[PET-OMAD-S+D3(BJ) (machine-learned potential)] MoSSe in P-6m2, +2% biaxial strain in the (0001) plane: volume per atom = 17.9 Å^3/atom